1. wurtzite-type GaN with chromium substituted on 4.17% of the cation sites, fully relaxed, single Ga₄₆Cr₂N₄₈ SQS: r²SCAN (remark: the same calculation in r2SCAN+rVV10 missed its lab check; the gap is narrow, which makes responses unsure) optical dielectric constant normal to the c-axis 5.72, ε∞,∥ 5.74
2. wurtzite ZnO with Zr on 4.17% of the cation sites and compensating vacancies on 4.17% of the cation sites, stress-free, one quasi-random Zn44Zr2O48 cell: r²SCAN (remark: the same calculation in r2SCAN+rVV10 missed its lab check) optical dielectric constant normal to the c-axis 4.22, ε∞,∥ 4.29
3. GaN (wurtzite), Be content 4.17% and Si content 4.17% of cation sites, fully relaxed, single Ga₄₄Be₂Si₂N₄₈ SQS: GGA-PBEsol (remark: the same calculation in r2SCAN+rVV10 missed its lab check) optical dielectric constant normal to the c-axis 5.73, ε∞,∥ 5.92